First-principles data

With harmonic transition-state theory on RPBE//rev-vdW-DF2, we obtain for the reaction Ru(PhEt)(chd)* → Ru(PhEt)* + chd* on Ru(10-15) precovered with 11.8 H per nm² (1.69 nm² cell, PhEt: ethylbenzene, chd: 1,3-cyclohexadiene) (remark: the barrier may be far too high, as the top wasn't joined to the reactant; any barrier to entering the layer is left out; no saddle, as the path falls straight to the products; may be too fast, as any rise to the separated fragments isn't counted) a log10 of the probability of reaction per impinging gas molecule at 300 °C, provided the layer does not block it of -8.7.
Calculations on the reaction HI* → H* + I* on Mo(110) precovered with 2.3 acac per nm² (1.75 nm² cell, acac: acetylacetonate) with harmonic transition-state theory on r²SCAN+rVV10//rev-vdW-DF2 (remark: the same calculation in rev-vdW-DF2 missed its lab check on clean surfaces' barriers; the layer has a lower arrangement that the search missed; any barrier to entering the layer is left out; the saddle is mainly another motion than the bond's breaking) yield a log10 of the probability of reaction per impinging gas molecule at 300 °C, provided the layer does not block it of -0.8.
Calculations on the reaction Ir(MeCp)(cod)* → Ir(MeCp)* + cod* on Ir(111) precovered with 7.4 O per nm² (1.61 nm² cell, cod: 1,5-cyclooctadiene) with harmonic transition-state theory on rev-vdW-DF2 (remark: this method missed its lab check on clean surfaces' barriers; DFT didn't follow the whole path; may be too fast, as any rise to the separated fragments isn't counted) yield a log10 of the probability of reaction per impinging gas molecule at 300 °C, provided the layer does not block it of -9.0.